r2SCAN gives HoCoSi2 (space group Cmcm) a n(Ho 5d) per atom summed over filled states of 2.3, a centroid of the occupied Ho 5d PDOS (EF = 0) of -2.98 eV, a n(Co 3d) per atom summed over filled states of 8.1, a centroid of the occupied Co 3d PDOS (EF = 0) of -1.77 eV, a n(Si 3p) per atom summed over filled states of 2.9 and a centroid of the occupied Si 3p PDOS (EF = 0) of -3.68 eV.